First-principles data

## [Co(H3SiO4)(OH)(H2O)4](aq), octahedral, quartet, ligand bound by 1 O, protonated at O ×3; ligand, in any protonation state: silicate
B3LYP-D4/C-PCM with no outer waters results
bond length from Co to the ligand's O: 2.042 Å
bond length from Co to hydroxide: 2.016 Å
shortest bond length from Co to water: 2.194 Å
longest bond length from Co to water: 2.229 Å